First-principles data

According to SevenNet-0+D3(BJ) (machine-learned potential), GeSi3O8 (space group P312) (P312 order with 38% unlike pairs) has an energy relative to the P3 ordering of -0.708 meV/atom.